Computed values

Crystal	System	Method	Remark	ΔETS relative to the clean surface (gas-phase reference for both) [eV]
reaction Rh(acac)(cod)* → Rh(cyclo[CH2CH2CHCHCH2CHCHCH])(acac)* + H* on Rh(111) precovered with 23.5 B per nm²	1.57 nm² cell, acac: acetylacetonate, cod: 1,5-cyclooctadiene	optB88-vdW//rev-vdW-DF2	the same calculation in rev-vdW-DF2 missed its lab check on clean surfaces' barriers; the layer has a lower arrangement that the search missed; the surface itself rearranges; the search may have missed a lower arrangement of the layer; it binds differently on the clean surface	0.95
the reaction H2O* → OH* + H* on Mo(321) precovered with 3.0 (CH3)3CN per nm²	1.67 nm² cell	rev-vdW-DF2	this method missed its lab check on clean surfaces' barriers; the layer has a lower arrangement that the search missed; counts from the reactant's rearranged layer; the top may be too high, as its layer is in a higher form than the reactant's; the search may have missed a lower arrangement of the layer; the clean surface's cell may differ in width	0.10
elementary step (CH3)2NNH2* → N(CH3)2* + NH2* on the Ru(0001) surface precovered by cyclohexa-1,3-diene (1.9 per nm²)	1.59 nm² cell, chd: 1,3-cyclohexadiene	r²SCAN+rVV10//rev-vdW-DF2	the same calculation in rev-vdW-DF2 missed its lab check on clean surfaces' barriers; the clean surface's cell may differ in width	0.67
the reaction Ir(CH2CHCHCH2)(Cp)* → Ir(CH2CHCHCH2)* + (Cp)* on Ir(111) precovered with 5.6 NH per nm²	1.61 nm² cell	r²SCAN+rVV10//rev-vdW-DF2	the same calculation in rev-vdW-DF2 missed its lab check on clean surfaces' barriers; the layer has a lower arrangement that the search missed; counts from the reactant's rearranged layer; the top may be too high, as its layer is in a higher form than the reactant's; the search may have missed a lower arrangement of the layer; DFT didn't follow the whole path; it binds differently on the clean surface; the clean surface's value is doubtful	1.97